Ag₂Se [P2₁/c, no. 14] | DFT-r2SCAN | calculated density: 8.01 g/cm3 | signed distance to the hull of all other phases (positive above): 13 meV atom⁻¹ | cohesive energy Ec: 2.87 eV per atom | electronic density of states at the Fermi level N(EF): 0.01 per eV per atom [expt.: Ag2Se (P212121): cohesive energy = 2.91 eV per atom (heats of formation); Ag2Se (α, orthorhombic, P212121): density = 8.25 g/cm³ (pycnometric)]
NaLiCu₂F₆ [Pc, no. 7] | DFT-r2SCAN | cell volume per atom: 11.3 Å3/atom